V_Sc× in ScIrRh6 (#225) (32-atom cell) was studied in HSE, where its average DOS within approximately ±0.4 eV of the Fermi level equals 0.664 states/eV per atom.
Within PET-OMat-S (machine-learned potential), V_Sr× (16-fold site) in Sr2Pd5P2 (#123) (36-atom cell, from the pure elements) is found to have an energy of formation of 2.98 eV.
Within GGA-PBEsol, the TlHF2 (100) surface (#140) (11.7 Å film) is found to have a CBM depth below vacuum of 3.38 eV.
perovskite YGaO3 (Pnma) was studied in HSE, where its formation energy equals -2.85 eV per atom.
Within r²SCAN, the (11-20) surface of Cd2Zn3Se5 (R3m) (8.2 Å film) is found to have a CBM depth below vacuum of 3.91 eV.
CaRuO4 (I41/amd) was studied in HSE, where its unit cell dimension a equals 7.393 Å and its unit-cell parameter c equals 6.525 Å.
Pd7B3 (#186) was studied in r²SCAN, where its unit cell dimension a equals 7.638 Å and its unit-cell parameter c equals 4.878 Å.
V_V× (next to 8 V) in V3Mo (#225) (32-atom cell) was studied in HSE12, where its average DOS within approximately ±0.4 eV of the Fermi level equals 0.884 states/eV per atom.
A neutral H interstitial in BaCuSi2O6 (I4/mmm) (40-atom cell) was studied in PBEsol+SOC, where its net μ_spin per cell equals 4.997 μB, its maximum local spin moment equals 0.806 μB and its maximum absolute site-resolved orbital moment m_orb equals 0.103 μB.
V5RhPt4 (#123) was studied in r²SCAN, where its unit cell dimension a equals 2.689 Å and its unit-cell parameter c equals 19.20 Å.
The (10-10) surface of Ta2Nb (P-3m1) (16.1 Å film) was studied in PET-MAD-S 1.6 (machine-learned potential), where its γ_surf equals 2.87 J m⁻².
Within PET-OMat-S (machine-learned potential), Si_Bi in Ag4SnBi (#216) (1 in 4) is found to have an energy of substitution of 0.93 eV.
Within r²SCAN, the In2Ga2S5Se (100) surface (#5) (4.6 Å film) is found to have a CBM depth below vacuum of 5.11 eV.
Within r²SCAN, CoIn (#191) is found to have a unit cell dimension a of 5.207 Å, a unit-cell parameter c of 4.530 Å, a density of 8.138 g/cm3, an average distance from each atom to its closest neighbor of 2.642 Å and a minimum interatomic distance of 2.603 Å.
CuIn3 (#11) was studied in r²SCAN, where its average volume per atom equals 21.6 Å³ per atom.
CoAg2Al2 (#160) was studied in r²SCAN, where its unit cell dimension a equals 2.827 Å and its unit-cell parameter c equals 32.83 Å.
Ca_Na in double perovskite NaLa2RuO6 (1 in 4) was studied in r2SCAN+D3(BJ)-ATM (remark: not the ground state), where its energy of substitution equals -2.55 eV.
Within HSE06+D3(BJ), a 2D slab of OsOCl2 (#71) (2 layers) (remark: doubtful) is found to have a work function φ of 5.34 eV.
Within SCAN, BaRh3Ge2 (#191) (remark: doubtful) is found to have an average DOS within approximately ±0.4 eV of the Fermi level of 0.369 states/eV per atom.
Ni_Rh in Nb2IrRh (#123) (25% Ni) was studied in r²SCAN, where its unit cell dimension a equals 4.015 Å, its unit-cell parameter c equals 3.860 Å, its average bond length at the dopant site (12 nearest neighbors) equals 2.783 Å and its volume change per atom equals -1.181 %.
Within r2SCAN+SOC, Ba3Mg2Zn (#123) (remark: doubtful: it includes the strain energy of another functional's geometry) is found to have a formation energy of -0.09 eV per atom.
Within PBE0, AgZnGaS3 (#8) is found to have a computed maximum gap around the Fermi energy of 2.586 eV and a computed HOMO-LUMO energy gap ΔE_HL of 2.586 eV.
the TaRh (001) surface (#129) (6.0 Å film) was studied in GGA-PBEsol, where its work function φ equals 4.10 eV.
Zr substituting for Hf in Hf2TaPt9 (P4/mmm) (1 in 4) was studied in MACE-MPA-0 (machine-learned potential), where its energy of substitution equals 0.32 eV.
Within WC, the Hf2ZrC2N (11-20) surface (#164) (9.8 Å film) is found to have an average DOS within approximately ±0.2 eV of the Fermi level of 0.322 states/eV per atom.
SrPd2InSi (#129) was studied in HSE, where its average DOS within approximately ±0.2 eV of the Fermi level equals 0.464 states/eV per atom.
Within r²SCAN, Cs2ScCoBr6 (P-3m1) is found to have a maximum local spin moment of 1.965 μB.
Within mBEEF, Ti3CAs (#63) is found to have an average DOS within approximately ±0.4 eV of the Fermi level of 0.479 states/eV per atom.
Within MS0, YMoO4 (I41/amd) is found to have a maximum local spin moment of 0.730 μB.
Neutral antisite vanadium on the germanium sublattice (next to 5 Ge, 3 Mo and 2 V) in V2MoGe6 (#21) (36-atom cell) was studied in r2SCAN+rVV10, where its average DOS within approximately ±0.4 eV of the Fermi level equals 0.474 states/eV per atom.
Al_As× (site 7 of 7) in In4GaAl2As7 (#1) (28-atom cell, from the pure elements) was studied in SevenNet-l3i5 (machine-learned potential), where its energy of formation equals 2.21 eV.
K4Mg4As2BiSb (#107) was studied in DD-RSH-CAM, where its computed bandgap equals 1.67 eV.